r2SCAN run on Li2Mg2In intermetallic (R-3m) finished: width of the hyperbolic energy window = 0.00 eV, C* value in CIELAB colour space = 7, L* = 86, CIE a* = 1, color coordinate b* = -7, smallest eigenvalue of the plasma frequency tensor = 5.94 eV
r2SCAN run on CrB-type VB (Cmcm) finished: width of the hyperbolic energy window = 0.00 eV, C* value in CIELAB colour space = 5, L* = 75, CIE a* = 5, color coordinate b* = 1, smallest eigenvalue of the plasma frequency tensor = 3.49 eV
r2SCAN run on NiHg2In2 intermetallic (Pn-3m) finished: width of the hyperbolic energy window = 0.00 eV, C* value in CIELAB colour space = 1, L* = 83, CIE a* = 1, color coordinate b* = 1, smallest eigenvalue of the plasma frequency tensor = 6.29 eV
r2SCAN run on Ca2GaSiC6 (R3m) finished: width of the hyperbolic energy window = 0.00 eV, C* value in CIELAB colour space = 11, L* = 65, CIE a* = 10, color coordinate b* = -5, smallest eigenvalue of the plasma frequency tensor = 3.11 eV
r2SCAN+rVV10 run on RaZnSbP (P4/nmm) finished: width of the hyperbolic energy window = 1.09 eV, C* value in CIELAB colour space = 12, L* = 59, CIE a* = 10, color coordinate b* = -7, smallest eigenvalue of the plasma frequency tensor = 1.08 eV
r2SCAN run on Mg2PtSi (magnesium platinum silicide) (P63/mmc) finished: width of the hyperbolic energy window = 0.36 eV, C* value in CIELAB colour space = 3, L* = 75, CIE a* = -2, color coordinate b* = 3, smallest eigenvalue of the plasma frequency tensor = 2.37 eV
r2SCAN run on YNiSi (yttrium nickel silicide) (P63/mmc) finished: width of the hyperbolic energy window = 0.00 eV, C* value in CIELAB colour space = 22, L* = 82, CIE a* = -4, color coordinate b* = 21, smallest eigenvalue of the plasma frequency tensor = 3.16 eV
r2SCAN run on CsAu3 intermetallic (R-3) finished: width of the hyperbolic energy window = 0.59 eV, C* value in CIELAB colour space = 6, L* = 70, CIE a* = -1, color coordinate b* = 5, smallest eigenvalue of the plasma frequency tensor = 1.13 eV
r2SCAN+rVV10 run on ScNiC (P42/mmc) finished: width of the hyperbolic energy window = 0.16 eV, C* value in CIELAB colour space = 2, L* = 73, CIE a* = 2, color coordinate b* = 1, smallest eigenvalue of the plasma frequency tensor = 0.85 eV
r2SCAN run on Ni2B (I4/mcm) finished: width of the hyperbolic energy window = 0.00 eV, C* value in CIELAB colour space = 5, L* = 78, CIE a* = 1, color coordinate b* = -4, smallest eigenvalue of the plasma frequency tensor = 4.70 eV
r2SCAN run on SrMgSbAs (P4/nmm) finished: width of the hyperbolic energy window = 1.56 eV, C* value in CIELAB colour space = 16, L* = 53, CIE a* = 13, color coordinate b* = -8, smallest eigenvalue of the plasma frequency tensor = 0.18 eV
r2SCAN run on CaTlIn intermetallic (P63mc) finished: width of the hyperbolic energy window = 0.05 eV, C* value in CIELAB colour space = 3, L* = 87, CIE a* = -1, color coordinate b* = 3, smallest eigenvalue of the plasma frequency tensor = 1.66 eV
r2SCAN run on MgBi intermetallic (P4/nmm) finished: width of the hyperbolic energy window = 0.00 eV, C* value in CIELAB colour space = 5, L* = 81, CIE a* = 1, color coordinate b* = -5, smallest eigenvalue of the plasma frequency tensor = 5.08 eV
r2SCAN+rVV10 run on YBiTe4 (yttrium bismuth telluride) (P4/nmm) finished: width of the hyperbolic energy window = 1.76 eV, C* value in CIELAB colour space = 6, L* = 78, CIE a* = 3, color coordinate b* = 6, smallest eigenvalue of the plasma frequency tensor = 0.51 eV
r2SCAN run on V5S4 (I4/m) finished: width of the hyperbolic energy window = 0.00 eV, C* value in CIELAB colour space = 3, L* = 79, CIE a* = -3, color coordinate b* = -1, smallest eigenvalue of the plasma frequency tensor = 2.40 eV
r2SCAN run on Mg6TiAlB4 (magnesium titanium aluminum boride) (P-6m2) finished: width of the hyperbolic energy window = 0.00 eV, C* value in CIELAB colour space = 2, L* = 91, CIE a* = 1, color coordinate b* = 1, smallest eigenvalue of the plasma frequency tensor = 3.81 eV